DFT results

rev-vdW-DF2 gives Ru2Cl3Br3 (Amm2) (+1% uniaxial strain along [100]) an electronic density of states near the Fermi level (within about 0.2 eV) of 0.744 states/eV per atom, an E_strain of 0.603 meV per atom and an axial stress under uniaxial loading (tensile positive) of 0.971 GPa. PBE+D3(BJ) gives InAuK₂I₆ (No. 123) (at 6 GPa) (remark: doubtful) an electronic density of states near the Fermi level (within about 0.2 eV) of 0.099 states/eV per atom. GGA-PBE predicts that ordered Hf₀.₅Ti₀.₅N (No. 59) has an electronic density of states near the Fermi level (within about 0.2 eV) of 0.378 states/eV per atom. r²SCAN gives Zr₃SiO₄ (No. 44) an electronic density of states near the Fermi level (within about 0.2 eV) of 0.338 states/eV per atom. GGA-PBE gives T′-lanthanum copper oxide (No. 139) (remark: doubtful) an electronic density of states near the Fermi level (within about 0.2 eV) of 0.118 states/eV per atom. GGA-PBEsol gives MoTa₂C₃ (No. 139) an electronic density of states near the Fermi level (within about 0.2 eV) of 0.373 states/eV per atom. r2SCAN+rVV10 gives ReSSe (No. 160) an electronic density of states near the Fermi level (within about 0.2 eV) of 0.671 states/eV per atom and a mean Fermi velocity ⟨vF⟩ of 3.630 10⁵ m/s. GGA-PBEsol predicts that MoPt2-type Pt₂V (No. 71) has an electronic density of states near the Fermi level (within about 0.2 eV) of 0.678 states/eV per atom, a mean Fermi velocity ⟨vF⟩ of 4.690 10⁵ m/s, a direction-averaged ωp of 5.722 eV and an orientation-averaged ρλ product of 8.329 10⁻¹⁶ Ω m². GGA-PBEsol gives MoTa₄C₅ (No. 166) (+1.5% biaxial strain in (101̄0), no Poisson relaxation) an electronic density of states near the Fermi level (within about 0.2 eV) of 0.370 states/eV per atom, an E_strain of 11.67 meV per atom and a mean in-plane stress σ∥ (positive = tensile) of 11.62 GPa. LDA predicts that Ga₅NSb₄ (No. 123) (remark: doubtful) has an electronic density of states near the Fermi level (within about 0.2 eV) of 0.412 states/eV per atom. r²SCAN predicts that VTiHfN₃ (No. 156) (constrained to the HfTiNbN₃ lattice) has an electronic density of states near the Fermi level (within about 0.2 eV) of 0.494 states/eV per atom. GGA-PBE gives Ga₆CuCo (No. 187) (remark: doubtful) an electronic density of states near the Fermi level (within about 0.2 eV) of 0.428 states/eV per atom. r²SCAN predicts that Al₅NiTi₂ (No. 3) (at 16 GPa) has an electronic density of states near the Fermi level (within about 0.2 eV) of 0.518 states/eV per atom. r2SCAN+D3(BJ) gives ordered GaP₀.₅Sb₀.₅ (No. 156) (under biaxial strain of +2% in the (0001) plane) an electronic density of states near the Fermi level (within about 0.2 eV) of 0.040 states/eV per atom. GGA-PBE gives SiGe (I-4m2) an electronic density of states near the Fermi level (within about 0.2 eV) of 0.373 states/eV per atom and a mean Fermi velocity ⟨vF⟩ of 13.08 10⁵ m/s. BLYP predicts that Ta₆CN₂ (No. 149) (under biaxial strain of -1.6% in the (101̄0) plane) has an electronic density of states near the Fermi level (within about 0.2 eV) of 0.314 states/eV per atom, an E_strain of 11.26 meV per atom and a mean in-plane stress σ∥ (positive = tensile) of -8.277 GPa.